1. cubic gallium phosphide, Ta replacing Ga (TaGa), charge-neutral, N↑ − N↓ = 2: PBEsol (remark: from a small supercell, whose images affect the defect strongly) direction-independent on-site spring constant k of tantalum 17.7 eV/Å²